formula & space group & method & volume [Å³/atom] \\
\hline
HfZr5CN5 & Cm & PET-MAD-S 1.6 (machine-learned potential) & 12.2 \\